- regular Si-Si bond with added OH near the interface of Si4O5N2 on Si(001), 1.0 Å on the silicon side of interface no. 1: HISS (remark: one site in one model; one charge is only metastable; a lower structure may be missing; its rebonding leaves an atom further out short of a bond; the defect moves or rebonds away from this site; the same calculation in HSE06 missed its lab check) transition level above valence band of Si (+1/0) 1.92 eV
- the gas-phase dissociative ionization e⁻ + NbF5(SMe2) → NbF4(SMe2)⁺ + F + 2 e⁻: B2GP-PLYP-D3(BJ)//ωB97X-D3(BJ) (remark: not checked against measurements) thermochemical threshold energy at 0 K 12.40 eV
- gallium monoarsenide (GaAs), As vacancy complexed with Zn replacing Ga, q = +1, S = 1/2, approximate Cs symmetry: r²SCAN on HSE06 geometries (remark: this charge is never the stable one) net spin on all the As atoms 0.27 electrons, net spin on all the Ga atoms 0.69 electrons, net spin on all the Zn atoms 0.04 electrons
- W(110) with 0.9 Cl per nm² on its terrace, etch step *WO + *Cl → WOCl(g) (the W is an adatom, and takes Cl from the terrace), 1.13 nm² cell: RPBE//r²SCAN+rVV10 (remark: not checked against measurements; a higher saddle may lie on the way; the open-shell product is less sure; the saddle may be that of another motion) overall barrier (largest rise from any state to a later one, desorption included) 5.30 eV
- Aurivillius-phase strontium bismuth tantalum oxide [Cmc21], Mg replacing Bi: r²SCAN distance from the Mg atom to its nearest neighbour, O (charge +1) 1.98 Å, displacement of the Mg atom from the lattice site (charge +1) 0.48 Å
- lutetium monosilicide (LuSi) [Cmcm], random substitution of silicon by lutetium, 6.2 defects per 100 lattice sites, i.e. 12% of the Si sublattice: r²SCAN on PBEsol geometries (remark: many defects may have changed form on relaxing; a cell changed shape, which a film might not allow) density of states at the Fermi level 0.53 states/(eV atom)
- cleavage of SiH3N(CH3)2* into SiH2N(CH3)2* and H* on NiSi(111) with Ni/Si termination and 1.9 preadsorbed Cp per nm², 1.54 nm² of surface per periodic cell: harmonic transition-state theory on r²SCAN+rVV10//rev-vdW-DF2 (remark: the same calculation in rev-vdW-DF2 missed its lab check on clean surfaces' barriers; an adsorbed state may be short-lived; the saddle has no imaginary mode on a rigid slab; the saddle is mainly another motion than the bond's breaking; may be too fast, as any rise to the separated fragments isn't counted) log10 of the forward rate constant in s⁻¹ (200 °C) 11.5, log10 of the forward rate constant in s⁻¹ (300 °C) 11.7, log10 of the forward rate constant in s⁻¹ (400 °C) 11.8
- gaseous SnFCl3, name: trichlorofluorotin: binary-encounter-Bethe (BEB) theory on G0W0 levels//ωB97X-D3(BJ) (remark: not checked against measurements) total electron-impact ionization cross section at 15 eV 1.11 Å², total electron-impact ionization cross section at 20 eV 4.32 Å², total electron-impact ionization cross section at 30 eV 8.84 Å², total electron-impact ionization cross section at 50 eV 12.7 Å², total electron-impact ionization cross section at 70 eV 13.5 Å², total electron-impact ionization cross section at 100 eV 13.2 Å²